{"compound": "WPt2", "space_group": "Immm", "system": "(015) surface", "method": "DFT (PBEsol)", "surface energy [J m-2]": 2.81}
{"compound": "HfTaB3 (010) surface", "space_group": "Cmcm, orthorhombic", "method": "DFT (r2SCAN)", "surface energy [J m-2]": 4.01}